Calculated properties

With GGA-PBEsol, we obtain for FeNiSi8 in Cmmm a density of states within about 0.2 eV of the Fermi level of 0.216 states/eV per atom, a shear modulus (Hill average) of 81.89 GPa, a Young's modulus (Hill average) of 207.3 GPa, a Poisson's ratio (Hill average) of 0.266, a longitudinal speed of sound in a polycrystal of 7.995 km/s and a transverse speed of sound in a polycrystal of 4.517 km/s.
Calculations on CoAs2 in P21/c (+0.5% uniaxial strain along [010]) with r²SCAN (remark: without LO-TO splitting) yield a top optical phonon of 321 cm-1.